compound, space group, method, remark, ΔE_f [eV per atom]
orthorhombic GeO16Si6Sn, "Immm, orthorhombic", GGA-PBE, doubtful: it includes the strain energy of another functional's geometry, -2.2